Compound, System, Theory, Remark, Result
silicon substituted for molybdenum at the (114)[1-10] symmetrical tilt grain boundary in C11b-structured MoSi2, "on an Mo site 1.3 Å from the boundary plane, one antisite atom per 0.81 nm²", r²SCAN, not checked against measurements; the antisite atom relaxes over 1 Å off that site, impurity segregation energy with respect to a substitutional lattice site in bulk MoSi2 (negative if bound) -2.12 eV
Mo-for-Si substitution at the CSL interface of tetragonal MoSi2(110) and TiN(111) (N-terminated), "0.71 nm² per antisite atom, 4:9 surface unit cells, rotation angle 0.1°, misfit strains of 0.9% and 0.6% taken up by TiN", r²SCAN, "not checked against measurements; an idealized interface, with no sites tried inside the TiN; the antisite atom relaxes over 1 Å off that site", "solute binding energy at the most stable site relative to a substitutional site in bulk MoSi2, negative if bound -3.29 eV"
Si substituting for Mo at the coincidence interface of tetragonal MoSi2(110) with Si-terminated 3C-SiC(111), "0.71 nm² per antisite atom, 4:9 surface unit cells, rotation angle 0.1°, misfit strains of -2% and -2.3% taken up by SiC", RPBE, "not checked against measurements; an idealized interface, with no sites tried inside the SiC", "solute binding energy at the most stable site relative to a substitutional site in bulk MoSi2, negative if bound -3.33 eV"
C substituting for Si at the coincidence interface of tetragonal MoSi2(110) with β-Si3N4(0001), "substituting for Si 2.1 Å from the interface plane, one solute atom per 0.53 nm², matched at 3:1 surface cells, rotated by 29.9°, Si3N4 strained by 3.1% and 2.8%", r²SCAN, "not checked against measurements; an idealized interface, with no sites tried inside the Si3N4; the solute relaxes over 1 Å off that site", impurity segregation energy with respect to a substitutional lattice site in bulk MoSi2 (negative if bound) -1.18 eV